(001) Al6 Co1 Rh2 Ru3 surface (#71), d_slab = 6.3 Å | WC | average DOS within approximately ±0.2 eV of the Fermi level 0.711 states/eV per atom
(101) Al1 Au8 surface (#139), d_slab = 7.2 Å | HSEsol | calculated bandgap 0.00 eV
(100) Se3 Si1 Y4 surface (#139), d_slab = 8.6 Å | SG4 | vacuum work function 2.88 eV
PdPtGe (P31m) | MS0 | average DOS within approximately ±0.4 eV of the Fermi level 0.224 states/eV per atom
Ti5WZn2 (I4/mmm), (100) surface, 9.0 Å film | GGA-PBEsol | average DOS within approximately ±0.2 eV of the Fermi level 1.473 states/eV per atom
(10-11) Al2 La1 Y4 surface (#166), d_slab = 13.5 Å | r2SCAN+SOC (remark: doubtful: it includes the strain energy of another functional's geometry) | E_surf 1.02 J/m^2
Ir2 S1 Sb2 Te1 (#4) | r²SCAN | heat of formation -0.49 eV atom⁻¹
Mo1 S3 Se1 Ta1 (#156), neutral Mo antisite on the S site (Mo_S) (site 3 of 6), 36-site supercell | r2SCAN+SOC | average DOS within approximately ±0.4 eV of the Fermi level 0.363 states/eV per atom